the reaction Al(acac)* → Al* + acac* on Mo(111), acac: acetylacetonate / rev-vdW-DF2 (remark: DFT didn't follow the whole path) / d(Al–O) at the transition state for the bond being cleaved 1.96 Å / rigid-slab imaginary frequency at the first-order saddle point, given as a positive number 122 cm^-1 / net Bader charge on the adsorbate in the activated complex -0.83 e / ΔE_ZPE‡ for the forward reaction -0.02 eV
the reaction Al(dmap)(CH3)* → Al(CH3)* + dmap* on Ni(111), dmap: 1-dimethylamino-2-propoxide / rev-vdW-DF2 / d(Al–O) at the transition state for the bond being cleaved 2.51 Å / rigid-slab imaginary frequency at the first-order saddle point, given as a positive number 116 cm^-1 / net Bader charge on the adsorbate in the activated complex 0.59 e / ΔE_ZPE‡ for the forward reaction -0.04 eV
Al(CH₃O)Cl(ads) → AlCl(ads) + CH₃O(ads) on Al₃Ta(110) with Al termination / rev-vdW-DF2 (remark: the saddle has no imaginary mode on a rigid slab) / d(Al–O) at the transition state for the bond being cleaved 3.26 Å / net Bader charge on the adsorbate in the activated complex -1.38 e / ΔE_ZPE‡ for the forward reaction -0.03 eV
formation of AlH* and CH₃CH(CH₃)O* from AlH(CH₃CH(CH₃)O)* on the Al₃Ti(110) surface terminated by Al atoms / rev-vdW-DF2 (remark: the saddle has no imaginary mode on a rigid slab) / d(Al–O) at the transition state for the bond being cleaved 3.13 Å / net Bader charge on the adsorbate in the activated complex -1.38 e / ΔE_ZPE‡ for the forward reaction -0.04 eV
acetylacetonate release AlH₂(acac)* → AlH₂* + acac* on ruthenium (0001), acac: acetylacetonate / rev-vdW-DF2 / d(Al–O) at the transition state for the bond being cleaved 2.43 Å / rigid-slab imaginary frequency at the first-order saddle point, given as a positive number 135 cm^-1 / net Bader charge on the adsorbate in the activated complex -0.15 e / ΔE_ZPE‡ for the forward reaction -0.12 eV
reaction Al(hfac)* → Al* + hfac* on Rh(111), hfac: hexafluoroacetylacetonate / rev-vdW-DF2 / d(Al–O) at the transition state for the bond being cleaved 2.95 Å / rigid-slab imaginary frequency at the first-order saddle point, given as a positive number 61 cm^-1 / net Bader charge on the adsorbate in the activated complex 0.01 e / ΔE_ZPE‡ for the forward reaction -0.04 eV
Al(acac)I2* → AlI₂* + acac* on the Al/Ir-terminated IrAl(110) surface, acac: acetylacetonate / rev-vdW-DF2 (remark: the barrier may be far too high, as the path may not begin at the reactant's lowest pose; DFT didn't follow the whole path) / d(Al–O) at the transition state for the bond being cleaved 2.32 Å / rigid-slab imaginary frequency at the first-order saddle point, given as a positive number 118 cm^-1 / net Bader charge on the adsorbate in the activated complex -0.92 e / ΔE_ZPE‡ for the forward reaction -0.03 eV
the reaction Al(N(CH3)2)(acac)* → Al(N(CH3)2)* + acac* on Al/Rh-terminated RhAl(110), acac: acetylacetonate / rev-vdW-DF2 (remark: DFT didn't follow the whole path) / d(Al–O) at the transition state for the bond being cleaved 2.60 Å / rigid-slab imaginary frequency at the first-order saddle point, given as a positive number 70 cm^-1 / net Bader charge on the adsorbate in the activated complex 0.08 e / ΔE_ZPE‡ for the forward reaction -0.08 eV
decomposition of adsorbed Al(acac)(CH₃CH(CH₂)CH₃)2 to adsorbed Al(CH₃CH(CH₂)CH₃)2 and adsorbed acetylacetonate on the Al/Sc-terminated (111) surface of Al₃Sc, acac: acetylacetonate / rev-vdW-DF2 (remark: DFT didn't follow the whole path) / d(Al–O) at the transition state for the bond being cleaved 1.88 Å / rigid-slab imaginary frequency at the first-order saddle point, given as a positive number 61 cm^-1 / net Bader charge on the adsorbate in the activated complex -1.93 e / ΔE_ZPE‡ for the forward reaction -0.03 eV
the reaction AlH(acac)* → AlH* + acac* on Al-terminated θ-CuAl2(001), acac: acetylacetonate / rev-vdW-DF2 / d(Al–O) at the transition state for the bond being cleaved 2.79 Å / rigid-slab imaginary frequency at the first-order saddle point, given as a positive number 46 cm^-1 / ΔE_ZPE‡ for the forward reaction -0.06 eV
the reaction Al(CH3CH(CH3)O)I* → AlI* + CH3CH(CH3)O* on Al-terminated γ-TiAl(110) / rev-vdW-DF2 / d(Al–O) at the transition state for the bond being cleaved 2.94 Å / rigid-slab imaginary frequency at the first-order saddle point, given as a positive number 62 cm^-1 / net Bader charge on the adsorbate in the activated complex -1.65 e / ΔE_ZPE‡ for the forward reaction -0.02 eV
process Al(acac)Cl_ad → AlCl_ad + acac_ad on NiAl(110) (mixed Al/Ni termination), acac: acetylacetonate / rev-vdW-DF2 / d(Al–O) at the transition state for the bond being cleaved 2.42 Å / rigid-slab imaginary frequency at the first-order saddle point, given as a positive number 165 cm^-1 / net Bader charge on the adsorbate in the activated complex -0.40 e / ΔE_ZPE‡ for the forward reaction -0.06 eV